First-principles data

Ag5CdCl8 [No. 82] / r²SCAN+rVV10 / total magnetic moment per atom 0.00 μ_B/atom
PdZnIn [Cmcm] / r²SCAN+rVV10 / total magnetic moment per atom 0.00 μ_B/atom
Sr3Ga2P4 [No. 15] / HSE06 / total magnetic moment per atom 0.00 μ_B/atom
ordered CuGa0.5Al0.5O2 [No. 10] / r²SCAN / total magnetic moment per atom 0.00 μ_B/atom
ZrTi2O6 [P42/mnm] / r²SCAN / total magnetic moment per atom 0.00 μ_B/atom
Ag [No. 225] / r²SCAN+rVV10 / total magnetic moment per atom 0.00 μ_B/atom
La3Ir2Ga3 [No. 63] / r²SCAN / total magnetic moment per atom 0.00 μ_B/atom
Ba3Bi2MgO9 [P63/mmc] / r²SCAN+rVV10 / total magnetic moment per atom 0.00 μ_B/atom
Fe4GeAs3 [No. 6] / r²SCAN / total magnetic moment per atom 0.00 μ_B/atom
Y3Pt2In3 [No. 189] / r²SCAN / total magnetic moment per atom 0.00 μ_B/atom
PbCd23Be6Se30 [P1] / HSEsol / total magnetic moment per atom 0.00 μ_B/atom
TiPtSi [No. 62] / BEEF-vdW / total magnetic moment per atom 0.00 μ_B/atom